formula  symmetry  case  functional  remark  result  experiment
monoclinic ThI2Br2(001)  C2/m  -  r2SCAN+rVV10  -  semilocal EA 3.88 eV; semi-local DFT ionization potential (IP) 6.87 eV  -
ZrAl<sub>23</sub>GdSi<sub>5</sub>O<sub>48</sub>(20-1)  Pm, No. 6  -  r2SCAN meta-GGA  perhaps lowered by a distortion  specific surface energy 1.2 J/m^2  -
HgW<sub>2</sub>S<sub>4</sub> (mercury tungsten sulfide)  R3, No. 146  -  r2SCAN+rVV10  -  calculated density 8.35 g/cm³; cohesive energy E<sub>c</sub> 5.02 eV per atom  -
Si<sub>3</sub>O<sub>3</sub>N<sub>2</sub>  Cmc2<sub>1</sub>, No. 36  He interstitial (He<sub>i</sub>)  r2SCAN meta-GGA  -  binding energy of a single interstitial He atom -0.61 eV; ΔV<sub>rel</sub>(He_i) 1.6 Å3; Δμ<sub>tot</sub> of the cell upon incorporation of a single He atom 0.00 Bohr magnetons  -
Nb<sub>2</sub>N<sub>3</sub> (niobium nitride)  Pnma, No. 62  -  r2SCAN meta-GGA  -  G-modulus 147 GPa; tensile modulus 383 GPa  -
Na3BO3  P21/c  (10-2) surface  r2SCAN meta-GGA  -  specific surface energy 0.6 J/m^2  -
Na4(BH4)3Br  P-42m  -  r2SCAN+rVV10  -  formation enthalpy -0.5 eV per atom  -
LaPt<sub>2</sub>Si<sub>2</sub> (lanthanum platinum silicide)  P4/nmm, No. 129  -  r2SCAN meta-GGA  -  magnetic moment per atom 0.0 μB per atom  -
Ni3GeSi5  Imm2  -  r2SCAN meta-GGA  -  volume per atom 13 Å3/atom  -
Pt<sub>2</sub>As (platinum arsenide)  P-62m, No. 189  -  r2SCAN meta-GGA  -  calculated density 15.86 g/cm³; formation energy ΔE<sub>cp</sub> relative to the most competing phases 238 meV/atom; cohesive energy E<sub>c</sub> 4.81 eV per atom; density of states at the Fermi level 0.78 per eV per atom  -
hexagonal niobium disilicide  -  -  r2SCAN meta-GGA  -  formation enthalpy -0.5 eV per atom  formation enthalpy -32.1 kcal/mol, or -0.464 eV/atom (298 K)
Ga<sub>3</sub>Y<sub>15</sub>TeS<sub>11</sub>(01-1)  P1, No. 1  -  r2SCAN meta-GGA  -  specific surface energy 0.8 J/m^2  -
Al3Te2S  Cm  -  HSEsol  -  theoretical lowest direct bandgap 2.03 eV; theoretical energy gap including spin-orbit interaction 1.92 eV; calculated density 3.60 g/cm³; formation energy ΔE<sub>cp</sub> relative to the most competing phases 28 meV/atom  -
Ni<sub>3</sub>Al<sub>2</sub>Si<sub>3</sub> (nickel aluminum silicide)  P4/nmm, No. 129  (201) slab, spin-unpolarized  r2SCAN meta-GGA  -  specific surface energy 1.6 J/m^2  -
K<sub>2</sub>MgSnO<sub>4</sub> (potassium magnesium tin oxide)  I-4, No. 82  -  HSE06 hybrid DFT  -  theoretical electronic band gap 4.4 eV  -
MgCsTeF  P-42m, No. 111  -  HSE06 hybrid DFT  -  theoretical electronic band gap 3.3 eV  -